First-principles data

r2SCAN molecular dynamics gives the recoil ejection of TiH from the surface of initially bare TiN(100), then modified (added H: 2.8 per nm²) (kick along the outward normal to the group TiH as a whole, which has 5 Ti-N bonds to the surface and whose Ti lies 1.74 Å below the highest atom, 0.71 nm² cell at 0 K, one trajectory after a recoil of 8.873 eV) a normal kinetic energy of TiH at 8.8 fs of 8.04 eV, a normal kinetic energy of TiH at 19.3 fs of 5.93 eV, a normal kinetic energy of TiH at 29.8 fs of 3.82 eV, a normal kinetic energy of TiH at 44.8 fs of 2.07 eV, a normal kinetic energy of TiH at 64.3 fs of 1.19 eV and a normal kinetic energy of TiH at 91.3 fs of 0.71 eV.